DFT results

compound	system	theory	result
hydroxylated monoclinic ZrO2(-111), with 2.3 terminal OH, 2.3 bridging OH and 2.3 H2O per nm²	reaction O-H* + MgCp2 → O-Mg(C5H5)* + CpH (first ligand exchange), 1.33 nm² cell	r2SCAN+rVV10	H-C distance at the transition state (a bond that the reaction forms) 1.43 Å; Mg-O distance at the transition state (a bond that the reaction forms) 1.96 Å; O-H distance at the transition state (a bond that the reaction breaks) 1.23 Å; Mg-C distance at the transition state (a bond that the reaction breaks, shortest of 5) 2.39 Å; Mg-C distance at the transition state (a bond that the reaction breaks, longest of 5) 3.33 Å; lower bound on the transition state's imaginary frequency 957 cm-1
hydroxylated MgO(111), with 13.1 bridging OH per nm²	reaction O-H* + ZnEt2 → O-ZnEt* + C2H6 (first ligand exchange), A_cell = 0.91 nm²	r2SCAN+rVV10	H-C distance at the transition state (a bond that the reaction forms) 1.55 Å; Zn-O distance at the transition state (a bond that the reaction forms) 2.07 Å; O-H distance at the transition state (a bond that the reaction breaks) 1.16 Å; Zn-C distance at the transition state (a bond that the reaction breaks) 2.37 Å; lower bound on the transition state's imaginary frequency 932 cm-1